* Au cluster with 3 atoms on Ru(0001), lowest-energy geometry found, no chemical reaction with the support: r2SCAN+rVV10 (remark: this method missed its lab check; the program warned about an electronic state) energy gain per atom on clustering of isolated adatoms (positive if clustering is favourable) 0.11 eV, detachment energy of one atom to an isolated adatom 0.23 eV, energy per metal atom referenced to the bulk phase of the metal -0.05 eV, per-atom atomization energy of the supported cluster, to free atoms and the bare surface 3.87 eV
* Be and Ge co-doped wurtzite AlN (16.7% and 16.7% of cation sites, respectively), zero external stress, random alloy modelled by one Al32Be8Ge8N48 SQS, no domain walls: HSE06 (remark: not checked against measurements) e33 1.19 C m⁻², e31 -0.43 C m⁻², e15 -0.23 C m⁻², clamped-film piezoelectric coefficient e31,f -0.74 C m⁻²
* 4H-SiC (P63mc), Be on Si's site, on the 2b site with 4 C neighbours at a mean 1.89 Å: r²SCAN (remark: a lower state may be missing) unpaired-electron count n_unp at a net charge of -1 1, unpaired-electron count n_unp at a net charge of -2 0.0
* a-In–Ga–Zn–O with cation ratio In:Ga:Zn = 3:1:1, In atom (bonded to 6 O; 3.89 Å from the defect) at an O vacancy (charge +2; the missing O was bonded to 3 In; nearest metals In at 2.1 Å, In at 2.2 Å, In at 2.3 Å, In at 3.2 Å and In at 3.3 Å): r²SCAN (remark: not checked against measurements; a learned potential made the glass; without the cell's charged background, about 0.2 eV higher per unit of positive charge; with the core hole its sign may differ) initial-state contribution to the In 1s binding energy shift from the average over In atoms in the defect-free film 0.26 eV, initial-state contribution to the In 1s binding energy shift, referenced to the same atom with no defect present 0.42 eV
* aqueous oxidation of the Si-Si bond of Si(OH)-Si across the dimer of a nine-atom cage cut from Si(100) and capped with H (a cluster model of silicon) by peracetic acid, 3 additional explicit water molecules, 1 M etchant, stepwise oxidation: ωB97M-V/C-PCM//B3LYP-D4 (remark: this method missed its lab check) maximum Gibbs energy rise from the reactants or any minimum to a later transition state at 25 °C 87.6 kJ/mol, base-10 logarithm of the per-bond Eyring rate in s⁻¹ at 25 °C and an etchant concentration of 1 mol L⁻¹ -2.5
* Al vacancy on Al/Cu-terminated D513 Cu2Al3(10-10), ideal bulk truncation, energetically most favorable termination: RPBE + transition-state theory with r2SCAN vibrations (remark: the same calculation in r2SCAN missed its lab check on pure metals' adatoms; its lowest form is Cu vacancy plus Cu on Al's site; a lower form of the defect may exist; this ideal face wouldn't be stable in equilibrium) log10 D of the defect itself, not weighted by its concentration, in cm²/s at 300 °C across [010] -15.3, common logarithm of the surface mass-transport product δD (cm³/s) across [010] in stoichiometric material at 100 °C -35.5, common logarithm of the surface mass-transport product δD (cm³/s) across [010] in stoichiometric material at 300 °C -25.9, common logarithm of the surface mass-transport product δD (cm³/s) across [010] in stoichiometric material at 400 °C -23.3
* bare wurtzite ZnO(10-10), surface Zn atom (bonded to 3 O, and to Cl of the adsorbate; 0.1 Å below the adsorbate-free surface's top heavy atom) beside the adsorbed product of the step MoO2Cl2 → MoO2Cl* + Cl*, coverage 0.75 per nm²: r2SCAN ΔSCF on r2SCAN+rVV10 geometries (remark: its lab check passed, but had no case like this; its calibration, in a metal, may not carry over; the product may have lower forms) Zn 2p3/2 XPS peak position on a binding-energy scale zeroed at the adsorbate-free surface's vacuum level and calibrated with one measured line 1026.37 eV
* InP (F-43m), B_In at the P-core Lomer edge dislocation, Burgers vector 1/2⟨110⟩, line along ⟨110⟩, glide plane (001), core structure: 5/7 ring, one defect per 16.7 Å of line: HSE06 on r2SCAN geometries (remark: the same calculation in r2SCAN missed its lab check in Si; the crystal between the cell's cores is strongly sheared) binding energy to the dislocation in charge state 0 (positive = attractive) 1.55 eV
* gaseous Zn(OAc)2, name: bis(acetato)zinc: binary-encounter-Bethe (BEB) theory on Hartree-Fock orbitals with an ωB97M-V threshold (remark: not checked against measurements) total EI cross section (12 eV) 0.337 Å², total EI cross section (15 eV) 1.30 Å², total EI cross section (20 eV) 4.01 Å², total EI cross section (30 eV) 9.05 Å², total EI cross section (50 eV) 14.1 Å², total EI cross section (70 eV) 15.9 Å²
* beta-Si3N4, Mn(Si) defect, charge -1, spin 2, about Cs symmetry, nucleus: Mn with 4 N at 1.85 to 1.93 Å, part of the defect and with the most spin: DD-PBE0 on HSE06 geometries (remark: not checked against measurements; the sign means little, as η is near 1) ⁵⁵Mn NQCC (eQV_zz/h) 90.0 MHz
* bare Cu(111), reacted SiH2I2 (split into H2ISi (on Cu) and I (on Cu)), coverage 1.14 per nm²: r2SCAN on r2SCAN+rVV10 geometries (remark: other products may be lower) work function with the adsorbate present 4.50 eV
* C40 VSi2 (P6222): r2SCAN + Boltzmann transport with electron-phonon scattering (remark: this method missed its lab check) phonon-limited electrical resistivity along a at 295 K 69.7 μΩ-cm, phonon-limited electrical resistivity along c at 295 K 33.3 μΩ-cm, phonon-limited electrical resistivity at 295 K from the direction-averaged conductivity 51.1 μΩ-cm, phonon-limited electron mean free path at 295 K, calculated as ρλ divided by the phonon-limited resistivity 3.38 nm
* gas-phase reaction GeF(OH)3 → Ge(OH)3 + F: PBE0-D3(BJ) bond strength as the dissociation enthalpy at T = 298 K 517.6 kJ/mol, entropy of reaction at 298 K and 1 bar 135 J/(mol K)
* CaPd2Ge2 (I4/mmm), structure optimized with r2SCAN: r²SCAN product of bulk resistivity and electron mean free path for current along a, with constant mean free path 11.0 ×10⁻¹⁶ Ω m², resistivity–mean free path product for transport along c, constant-λ approximation 11.6 ×10⁻¹⁶ Ω m², ρλ product (constant mean free path, from the direction-averaged conductivity) 11.2 ×10⁻¹⁶ Ω m²
* decomposition of adsorbed MoO((CH3)3CN) to adsorbed Mo((CH3)3CN) and adsorbed O on Mo(321): harmonic transition-state theory on rev-vdW-DF2 (remark: this method missed its lab check on barriers) log10 k_fwd (s⁻¹) at 200 °C 3.3, log10 k_fwd (s⁻¹) at 300 °C 5.0, log10 k_fwd (s⁻¹) at 400 °C 6.3, log10(k_rev/s⁻¹) at 300 °C, per site at unit coverages 5.8
* amorphous ternary oxide containing indium and gallium in a mole ratio of 1 to 1, O atom (bonded to 3 Ga; 2.50 Å from the defect) at an O vacancy holding one H (charge +1; as H on metal; the missing O was bonded to 1 In and 2 Ga; nearest metals Ga at 1.8 Å, In at 2.0 Å, Ga at 2.7 Å, Ga at 3.0 Å and In at 3.2 Å): r²SCAN (remark: such values missed their lab check; a learned potential made the glass) ¹⁷O QCC (C_Q) 4.89 MHz, asymmetry parameter of the nuclear quadrupole interaction 0.48
* HfO2 (P21/c), cleavage along the (001) plane, baddeleyite polymorph, lattice parameters a < b < c, monoclinic angle 100°, split between atomic planes spaced by 0.21 Å to give two oxygen-terminated surfaces: r²SCAN cohesive stress at a rigid separation of 1.05 Å 25.3 GPa, cohesive stress at a rigid separation of 1.4 Å 16.1 GPa, cohesive stress at a rigid separation of 1.9 Å 7.78 GPa, cohesive stress at a rigid separation of 2.6 Å 2.75 GPa, cohesive stress at a rigid separation of 3.6 Å 0.63 GPa
* gas-phase dissociation GaMe(NHMe)⁻ → GaMe + NHMe⁻: ωB97M-V//ωB97X-D3(BJ) (remark: not checked against measurements) dissociation energy at 0 K 2.57 eV
* amorphous Al2O3 on bixbyite In2O3(001), O atom (bonded to 4 In at 2.13 to 2.23 Å; 7.5 Å into the bixbyite In2O3 from the interface) in a stack: r2SCAN ΔSCF on HSE06 geometries (remark: atoms' shifts narrowly missed their lab check; one small model of the interface) core-level O 1s binding-energy shift (relative to the mean line inside the bixbyite In2O3) 0.00 eV
* gas-phase reaction RuF4 → RuF3 + F: a collision-limit estimate on ωB97M(2)//PBE0-D3(BJ) with Lindemann falloff (remark: not checked against measurements) upper bound on the rate constant as log10(k/s⁻¹), 300 °C, 100 Pa N2 -14.9
* the reaction HCOOH* → HCOO* + H* on Rh(111): RPBE//rev-vdW-DF2 (remark: not checked against measurements) reaction energy relative to isolated adsorbed species, without coadsorbate interactions -0.42 eV
* gas-phase dissociative electron attachment e⁻ + n-C3F7I → CF3CF2CFI⁻ + F, parent molecule: heptafluoro-1-iodopropane: B2GP-PLYP-D3(BJ)//ωB97X-D3(BJ) (remark: not checked against measurements) Eth (thermochemical, 0 K) 2.43 eV
* SiO2 on polar GaN surfaces, Si atom (bonded to 4 O at 1.57 to 1.82 Å; 2.8 Å from the defect's centre; 4.0 Å into the amorphous SiO2 from the interface at the Ga face (0001) of GaN) at an O vacancy (charge +2; 3.6 Å into the amorphous SiO2 from the interface at the Ga face (0001) of GaN) in a stack: PBEsol ΔSCF on HSE06 geometries (remark: atoms' shifts narrowly missed their lab check; one small model of the interface; atoms move off their sites; the frozen core made Si's shifts 12% too large in test molecules) defect-induced shift in the Si 2p binding energy of the same atom 1.84 eV, initial-state Si 2p binding energy shift relative to the same atom in the defect-free structure 1.92 eV, Si 2p ΔBE, final-state part (with defect minus without, same atom) -0.08 eV
* gas-phase dissociation MgH(iPr) → Mg(iPr) + H: CCSD(T)//ωB97X-D3(BJ) (remark: not checked against measurements) bond dissociation energy at 0 K 2.91 eV